Simulation summary

| crystal | system | theory | remark | result |
|---|---|---|---|---|
| freestanding Hf0.5Zr0.5O2 membrane with (211) faces and 5 cation layers, derived from the antipolar orthorhombic Pbca polymorph | clean film at a biaxial strain of -3%, Hf planes alternating with Zr planes, indexed to a 10.0 × 5.2 × 5.1 Å bulk cell | r2SCAN+rVV10 | not checked against measurements | avg. cation Bader charge, cation layer no. 1 from higher-vacuum-level surface 2.63 e; avg. cation Bader charge, cation layer no. 2 from higher-vacuum-level surface 2.66 e; avg. cation Bader charge, cation layer no. 3 from higher-vacuum-level surface 2.66 e; avg. cation Bader charge, cation layer no. 4 from higher-vacuum-level surface 2.66 e; avg. cation Bader charge, cation layer no. 5 from higher-vacuum-level surface 2.63 e |
| Si3H8(ads) → SiH3SiHSiH3(ads) + H(ads) on Si-terminated PtSi(011), axes b < a < c, at an Si precoverage of 15.8 nm⁻² | in-plane cell area 1.58 nm² | harmonic transition-state theory on RPBE//rev-vdW-DF2 | the surface itself rearranges; the search may have missed a lower arrangement of the layer; the reactant is unbound in this method, so this means little | base-10 logarithm of the forward reaction rate constant in s⁻¹ at 200 °C 5.1; base-10 logarithm of the forward reaction rate constant in s⁻¹ at 300 °C 6.2; base-10 logarithm of the forward reaction rate constant in s⁻¹ at 400 °C 7.0 |